Q: What does r2SCAN+U+rVV10 give for triclinic FePbTl2Br6 (P-1, triclinic)?
A: The distance to the next valence band of its spin is 0.00 eV.